{"compound": "IrFe2Zr3", "space_group": "P4/mmm, no. 123", "method": "DFT (r2SCAN)", "real part of the relative permittivity at 633 nm": 0.74, "imaginary permittivity ε″ at 633 nm": 22}